- hydroxylated hexagonal La2O3(0001), with 10.0 OH per nm², Cl atom (bonded to 3 La of the surface; accepting an H bond from O) of reacted SiHCl3 (split into Cl2HSi (on O) and Cl (on La)), coverage 0.83 per nm²: r2SCAN+rVV10 (remark: one of several forms of this termination; the surface is metastable, as it has a lower form; other products may be lower) minimum Cl–La bond distance to the substrate 3.06 Å, longest Cl–La bond length to the surface 3.14 Å, H···acceptor distance of the hydrogen bond accepted from O 2.51 Å, perpendicular height above the outermost heavy atom of the adsorbate-free substrate 0.3 Å